formula	symmetry	case	functional	calculated bandgap [eV]
HfZr4CN4	#44	shear strain of +2.25% between the [100] and [001] directions	DFT-LDA	0.00